Compound, Symmetry, System, Method, Remark, Result
HfCo2Si2, "I4/mmm, #139", -, DFT-HSE06, "not checked against measurements; this method has a lower state, which isn't used", "resistivity–mean free path product for transport along a, constant-λ approximation 18.4 ×10⁻¹⁶ Ω m²; (ρ₀λ)_c, constant mean free path 9.05 ×10⁻¹⁶ Ω m²; ρλ averaged over directions at constant λ 13.7 ×10⁻¹⁶ Ω m²"
interstitial H at the (011) twin boundary in MnP-type NiSi, -, 3.01 solute atoms per nm², LAK + Landauer transport, the same calculation in r2SCAN missed its lab check on pure metals' clean boundaries; may not be converged, solute-induced increase in specific grain boundary resistance 0.1 fΩ m²; area-normalized resistance 1.99 fΩ m²; mean reflection coefficient for electrons 52.7 %; Landauer conductance per unit area 0.2648 ×10¹⁵ S/m²
non-crystalline Si4O5N2, -, "reaction Si-O + NH3 → Si-NH2 + H-O of one molecule with one Si-O bond, at one Si–O–Si bridge of 91° chosen for a low-energy transition state and product, scissile bond 1.67 Å, 3 O and 1 N around the attacked Si, 2 Si around the leaving O", r2SCAN on r2SCAN+rVV10 geometries, "barely checked against measurements; a learned potential made the glass; other bonds change too; probably about 0.2 eV too low, to judge by coupled cluster on molecules; the highest of 2 saddles; the molecule is no longer intact at the start", activation energy relative to the molecule's lowest-energy state next to the bond 0.93 eV
interstitial O2 molecule in a-InGaZnO of composition In:Ga:Zn = 1:3:6, -, "adjacent to a void, where the 0 charge state is a spin-triplet O2 molecule with one O coordinated to Zn at 2.32 Å and the other to no cation, EF at the conduction band edge, with respect to gaseous O2", HSE06 (relaxed in HSE06), "a learned potential made the glass; not checked against measurements, and a related check on crystals missed; without dispersion; one site in one model", E^f (q = 0) 1.08 eV; E^f (q = -1) -0.12 eV
Pt adatom on free-standing 1H-MoS2 monolayer with a Mo monovacancy, -, at its adsorption site, r2SCAN+rVV10, -, net Bader charge of Pt 0.19 e; local magnetic moment on the Pt atom from Hirshfeld partitioning 0.00 μ_B; net spin magnetization 0 μ_B; minimum Pt–S distance 2.27 angstrom
"p(2×1)-O/Mo(110) (0.5 ML, threefold hollow)", -, "C atom (in C8H8O2Ru; bonded to O and Ru, and to 3 Mo of the surface) of reacted tricarbonyl(1,3-cyclohexadiene)ruthenium (split into C8H8O2Ru (on Mo and O) and CO (on Mo)), adsorbate coverage of 0.89 per nm²", PBEsol ΔSCF on r2SCAN+rVV10 geometries, not checked against measurements; other products may be lower, "core-level C 1s binding-energy shift (relative to C bonded to O and Ru in gaseous Ru(chd)(CO)3, after adding the adsorbate-free surface's work function) -2.45 eV"
reaction AsCl2(NCO)(g) + e⁻ → AsCl(NCO)⁺(g) + Cl⁻(g) + e⁻, -, -, PBE0-D3(BJ)//ωB97X-D3(BJ), not checked against measurements, 0 K thermochemical limit for the reaction 8.03 eV
a-InGaZnO (In:Ga:Zn = 1:1:2), -, "Zn atom (neighbours O at 1.94, 1.99, 2.07 and 2.08 Å; H at 1.86 Å; nearest metal Zn at 2.90 Å; 1.86 Å from the defect) at an O vacancy holding two H (charge +1; as two H on metals; the missing O was bonded to 1 Ga and 2 Zn; nearest metals Ga at 1.9 Å, Zn at 2.0 Å, Zn at 2.2 Å, Zn at 3.2 Å and Ga at 3.3 Å)", LAK on r2SCAN geometries, a learned potential made the glass; the structure isn't a minimum in HSE06; this form is never the stable one in HSE06, Ns↑ − Ns↓ in the atom's PAW sphere -0.007 electrons; p spin population ρp inside the atom's PAW sphere -0.001 electrons; net spin of d character in the atom's projector augmented-wave sphere 0.054 electrons
quartz (SiO2), "P3221, #154", "Li_i defect, charge 0, spin 1/2, about C1 symmetry, nucleus: Si with 4 O at 1.65 to 1.76 Å, with the most spin", DFT-HSE06, this charge is never the stable one; its structure isn't quite that of the measured centre; the isotropic part lacks core polarization, smallest-magnitude principal value of the ²⁹Si hyperfine tensor -988 MHz; ²⁹Si principal hyperfine coupling constant (intermediate in magnitude) -995 MHz; largest-magnitude principal value of the ²⁹Si hyperfine tensor -1110 MHz
TiSi2, Fddd, "free-standing 0.58 nm diameter [100] nanowire, with a the shortest axis and c the longest, 9 atoms per repeat, as Ti3Si6, 300 K, current along the wire", DFT-r2SCAN, "not checked against measurements; partly reconstructed from the ideal cut; magnetic here, unlike the bulk, perhaps spuriously; a lower magnetic state may have been missed", ballistic Landauer conductance at μ − EF = -0.2 eV 0.909 G₀; ballistic Landauer conductance at μ − EF = -0.1 eV 0.107 G₀; ballistic Landauer conductance at μ − EF = +0.1 eV 0.180 G₀; ballistic Landauer conductance at μ − EF = +0.2 eV 1.12 G₀
H-passivated Si(100)-2×1 surface made up of H–Si–Si–H dimers, -, "band of the antisymmetric C-H stretch of CH3 bonded to N (the lower in wavenumber of 2 such; 5 modes per cell) at the reacting site after the step Si-H* + Hf(NEtMe)4 → Si-Hf(NEtMe)3* + HNEtMe, A_cell = 1.2 nm²", rev-vdW-DF2, the product may have lower forms, average length of the stretching bonds 1.108 angstrom
"AlMe2Cl adsorbed on bare θ-TaN(0001), ending in Ta", -, "coverage 1.12 per nm², intact", r2SCAN+rVV10 in VASP, "this method missed its lab check; counts from the monomer, though the vapour can be largely dimers; the surface is metastable, as it has a lower form; at best metastable, as a reacted form is lower in r2SCAN+rVV10", binding energy to the surface (negative if bound) -2.67 eV